Simulation summary

an O vacancy near the interface of SiO2 on Si0.75Ge0.25(001) strained to Si, 5.7 Å into the amorphous SiO2 from interface 1, total charge 0, reaction: Si-Si + HCl → Si-Cl + H-Si by r²SCAN (remark: one path at one site in one model; an end point may not be fully relaxed; may include a change elsewhere in the stack; the reactants have a lower arrangement; not checked against measurements) -> energy of the initial state relative to the neutral site alone and HCl in the gas 0.05 eV